DFT results

compound & space group & method & remark & result \\
\hline
rhombohedral ordered BaCdPBr$_{0.25}$Cl$_{0.75}$ & #160 & r2SCAN+D3(BJ) & doubtful & direction-averaged hole mass m$_{h}$ (harmonic mean) 0.385 mₑ \\
monoclinic PdS$_{3}$Si & #12 & TASK & - & direction-averaged hole mass m$_{h}$ (harmonic mean) 1.630 mₑ; 50th-percentile optical transition energy 5.838 eV \\
tetragonal CdRb$_{2}$SnTe$_{4}$ & #121 & DFT (r2SCAN) & - & direction-averaged hole mass m$_{h}$ (harmonic mean) 0.765 mₑ \\
monoclinic Cs$_{3}$La$_{3}$STe$_{5}$ & #8 & DFT (PBEsol) & - & direction-averaged hole mass m$_{h}$ (harmonic mean) 0.527 mₑ; formation energy referenced to the R$\bar{3}$m phases of CsLaS$_{2}$ and CsLaTe$_{2}$ 11.04 meV/atom \\
Mg2Cr2O7 & C2/m & r2SCAN+rVV10 & doubtful & direction-averaged hole mass m$_{h}$ (harmonic mean) 4.459 mₑ \\
K2SCl6 & C2/m & DFT (r2SCAN) & doubtful & direction-averaged hole mass m$_{h}$ (harmonic mean) 1.907 mₑ \\
monoclinic ordered ZnS$_{0.75}$Te$_{0.125}$Se$_{0.125}$ & #6 & DFT (r2SCAN) & - & direction-averaged hole mass m$_{h}$ (harmonic mean) 0.352 mₑ; 50th-percentile optical transition energy 6.321 eV; formation energy referenced to the R3m phases of Zn$_{4}$S$_{3}$Te and Zn$_{4}$S$_{3}$Se 1.286 meV/atom \\
monoclinic ordered MgTe$_{0.25}$S$_{0.75}$ & #8 & DFT (PBEsol) & doubtful & direction-averaged hole mass m$_{h}$ (harmonic mean) 0.607 mₑ \\
monoclinic As$_{3}$BiS$_{6}$ & #11 & rVV10 & - & direction-averaged hole mass m$_{h}$ (harmonic mean) 0.890 mₑ \\
monoclinic AsSb$_{2}$Te$_{6}$Tl$_{3}$ & #12 & DFT (r2SCAN) & - & direction-averaged hole mass m$_{h}$ (harmonic mean) 0.165 mₑ; Hill shear modulus 20.20 GPa; Hill-averaged Young's modulus 50.53 GPa; formation energy referenced to the R$\bar{3}$m phases of TlAsTe$_{2}$ and TlSbTe$_{2}$ 4.526 meV/atom; ν (Hill average) 0.251; longitudinal sound velocity v$_{l}$ (polycrystalline) 2.926 km/s \\
Sr2Sc2Ag2Te3Se3 & Amm2 & mTASK & - & direction-averaged hole mass m$_{h}$ (harmonic mean) 0.435 mₑ; 50th-percentile optical transition energy 5.434 eV \\
monoclinic BaCaNSbZn & #11 & optB88-vdW & - & direction-averaged hole mass m$_{h}$ (harmonic mean) 0.204 mₑ \\
tetragonal Ag$_{2}$As$_{2}$Si & #122 & r2SCAN+D3(BJ)-ATM & - & direction-averaged hole mass m$_{h}$ (harmonic mean) 0.099 mₑ \\
monoclinic NbO$_{7}$SbSr$_{2}$ & #8 & DFT (r2SCAN) & doubtful & direction-averaged hole mass m$_{h}$ (harmonic mean) 1.627 mₑ \\
Mg3CdSe4 & P-43m & r2SCAN+D3(BJ)-ATM & - & direction-averaged hole mass m$_{h}$ (harmonic mean) 0.493 mₑ; formation energy referenced to the F$\bar{4}$3m phases of CdSe and MgSe 0.963 meV/atom \\
Pb3SSeTe & C2/m & r2SCAN+rVV10 & - & direction-averaged hole mass m$_{h}$ (harmonic mean) 0.152 mₑ \\
tetragonal FrLiPo & #129 & r2SCAN+SOC & - & direction-averaged hole mass m$_{h}$ (harmonic mean) 0.473 mₑ \\
orthorhombic ordered K$_{0.5}$Li$_{0.5}$CuCl$_{2}$ & #23 & DFT (PBEsol) & - & direction-averaged hole mass m$_{h}$ (harmonic mean) 1.105 mₑ; Hill shear modulus 6.83 GPa; Hill-averaged Young's modulus 17.68 GPa; ν (Hill average) 0.295; longitudinal sound velocity v$_{l}$ (polycrystalline) 2.873 km/s \\
Li2SiF6 & P321 & r2SCAN+D3(BJ) & doubtful & direction-averaged hole mass m$_{h}$ (harmonic mean) 4.546 mₑ \\
monoclinic Ge$_{6}$Se$_{5}$Te & #8 & rev-vdW-DF2 & doubtful & direction-averaged hole mass m$_{h}$ (harmonic mean) 0.267 mₑ \\
HfTiSnS6 & Cm & r2SCAN+D3(BJ) & - & direction-averaged hole mass m$_{h}$ (harmonic mean) 0.890 mₑ; 50th-percentile optical transition energy 4.073 eV; formation energy referenced to the C2/m phases of HfSn$_{2}$S$_{6}$ and HfTi$_{2}$S$_{6}$ 18.30 meV/atom \\
monoclinic PbSe$_{4}$Sn$_{3}$ & #6 & DFT (LDA) & - & direction-averaged hole mass m$_{h}$ (harmonic mean) 0.116 mₑ \\
Cd3PbTa4O14 & R-3m & DFT (PBEsol) & - & direction-averaged hole mass m$_{h}$ (harmonic mean) 1.522 mₑ; formation energy referenced to the Fd$\bar{3}$m phases of Pb$_{2}$Ta$_{2}$O$_{7}$ and Cd$_{2}$Ta$_{2}$O$_{7}$ -21.69 meV/atom \\
monoclinic Br$_{4}$Cl$_{2}$TiTl$_{2}$ & #12 & DFT (r2SCAN) & doubtful & direction-averaged hole mass m$_{h}$ (harmonic mean) 0.881 mₑ \\